DFT results

Compound	Symmetry	Method	Average interband dielectric loss factor ε″ over the 800–2500 nm band
Au4In	C2/m	r2SCAN	22
Pd8GeBi2	C2/m	r2SCAN	47